DFT results

At the DFT-r2SCAN level, magnesium metavanadate (C2/m, monoclinic) (remark: doubtful: this method may have relaxed the cell to another structure than the given one) shows a bulk modulus K of 44 GPa.
According to EAM (force field), Pt₂CoFe (I4/mmm, tetragonal) has a bulk modulus K of 224 GPa.
According to MACE-MPA-0 (machine-learned potential), AlCo₃Sc₂ (P6₃/mmc, hexagonal) has a bulk modulus K of 119 GPa.
At the SevenNet-l3i5 (machine-learned potential) level, lutetium disilicate (P2₁/c, monoclinic) shows a bulk modulus K of 144 GPa.
At the DFT-PBEsol level, Al₃In₂P₄Sb (Cm, monoclinic) shows a bulk modulus K of 71 GPa.
According to PET-OMat-S (machine-learned potential), Tl₂RbClBr₂ (Cm, monoclinic) has a bulk modulus K of 15 GPa.
At the SevenNet-l3i5 (machine-learned potential) level, Hf₃N (P6₃22, hexagonal) shows a bulk modulus K of 131 GPa.
At the PET-OMat-S (machine-learned potential) level, Zn₂MgBa (R3̄m, rhombohedral) shows a bulk modulus K of 28 GPa.